Calculated properties

trigonal CsK2YNb2O8 in P-3m1, trigonal
functional: r2SCAN meta-GGA
highest Γ-point phonon frequency of the simulation cell: 889.6 cm^-1

orthorhombic iron(II) oxide in Cmcm, orthorhombic
functional: DFT (PBEsol)
remark: doubtful: the cell's symmetry or starting geometry may have kept it from a lower structure
highest Γ-point phonon frequency of the simulation cell: 472.2 cm^-1

rhombohedral MgMn3AuSn in R3m, rhombohedral
functional: SevenNet-0 (machine-learned potential)
remark: not the ground state; doubtful: it relaxed to a cell whose proportions differ from the given one's by over 8%
highest Γ-point phonon frequency of the simulation cell: 251.3 cm^-1
formation energy referenced to the F-43m phases of MgMn4Sn and MgAu4Sn: 67.32 meV atom⁻¹

orthorhombic ordered Rb0.5Na0.5H in Amm2, orthorhombic
functional: r2SCAN+D4
highest Γ-point phonon frequency of the simulation cell: 915.6 cm^-1

CuAu-ordered GaAs0.5P0.5
functional: r2SCAN meta-GGA
highest Γ-point phonon frequency of the simulation cell: 350.1 cm^-1
formation energy referenced to the F-43m phases of GaP and GaAs: 8.070 meV atom⁻¹

monoclinic Ti3TaGe2 in P2/m, monoclinic
functional: MACE-MPA-0 (machine-learned potential)
highest Γ-point phonon frequency of the simulation cell: 275.1 cm^-1

Rb3ClI2 in Immm
functional: r2SCAN+D3(BJ)-ATM
highest Γ-point phonon frequency of the simulation cell: 122.1 cm^-1

orthorhombic ordered Sr2Sb0.25As0.75 in Amm2, orthorhombic
functional: r2SCAN meta-GGA
highest Γ-point phonon frequency of the simulation cell: 168.0 cm^-1
formation energy referenced to the I4/mmm phases of Sr2Sb and Sr2As: 9.026 meV atom⁻¹

rhombohedral NaIrSe2 in R-3m, rhombohedral
functional: PET-OMAD-S (machine-learned potential)
highest Γ-point phonon frequency of the simulation cell: 216.5 cm^-1

monoclinic ordered Mg0.4Zn0.6S0.6Se0.4 in Cm, monoclinic
functional: r2SCAN meta-GGA
highest Γ-point phonon frequency of the simulation cell: 362.0 cm^-1
formation energy referenced to the Cm phases of Zn5S3Se2 and Mg5S3Se2: 24.87 meV atom⁻¹

tetragonal tungsten trioxide in P4/ncc, tetragonal, (001) in-plane biaxial strain of +2%
functional: MACE-MPA-0 (machine-learned potential)
highest Γ-point phonon frequency of the simulation cell: 1014 cm^-1
strain-induced change in total energy: 11.53 meV atom⁻¹
avg. in-plane stress (+ = tension): 7.537 GPa

tetragonal CrSnGe in I4mm, tetragonal
functional: r2SCAN meta-GGA
highest Γ-point phonon frequency of the simulation cell: 279.0 cm^-1
formation energy referenced to the I4/mmm phases of CrSn2 and CrGe2: 14.84 meV atom⁻¹

monoclinic ordered TlCu3Se0.5S1.5 in Cm, monoclinic
functional: DFT (PBEsol)
highest Γ-point phonon frequency of the simulation cell: 335.1 cm^-1
formation energy referenced to the C2/m phases of TlCu3Se2 and TlCu3S2: 3.486 meV atom⁻¹

monoclinic Cd3SSe2 in Cm, monoclinic
functional: PET-MAD-S 1.6 (machine-learned potential)
highest Γ-point phonon frequency of the simulation cell: 267.8 cm^-1

BeCu2GeSe2S2 in C2
functional: PET-OMAD-S (machine-learned potential)
highest Γ-point phonon frequency of the simulation cell: 534.4 cm^-1
formation energy referenced to the I-42m phases of BeCu2GeS4 and BeCu2GeSe4: 3.773 meV atom⁻¹

triclinic PdGeS4 in P-1, triclinic
functional: rVV10
highest Γ-point phonon frequency of the simulation cell: 331.3 cm^-1